First-principles data

crystal, symmetry, functional, result
(100)-oriented Na₂GeSe₃ surface, "P2₁/c, monoclinic", the study of adsorption in HSE06 (starting from r2SCAN+rVV10's structures), adsorption energy E_ads of H at the HSE06 level 0.98 eV
CuV₆O₁₅, "P1, triclinic", r²SCAN, ΔEf -2.37 eV/atom